Formula	Space group	System	Theory	Remark	Result	expt.
BiSbSnTe₄	R3m, no. 160	two-dimensional structure, 2 layers	r2SCAN+rVV10	doubtful	electron affinity 4.34 eV	-
2H delafossite CuGaO₂	-	(10-10)-oriented surface, 10.5 Å film	HSE06+D3(BJ)	-	computed band gap 1.93 eV	bulk CuGaO2 (delafossite): optical gap 3.6 eV (direct absorption edge)